With ωB97X-D3(BJ), we obtain for gaseous Cu(cod)Cl (cod: 1,5-cyclooctadiene) a dipole moment of 7.66 D.
Calculations on the band of the O-H stretch of OH bonded to Ga (one mode per cell) at the reacting site after the step O-H* + AlMe3 → O-AlMe2* + CH4 on OH-terminated amorphous InGaZnO₄ (6.9 OH nm⁻²) (cell area 1.2 nm²) with PBEsol (remark: not checked against measurements; one small patch, and a learned potential made the glass; the product may have lower forms; rough, from few k-points) yield an infrared intensity (per cell, summed over both in-plane directions) of 47 km/mol.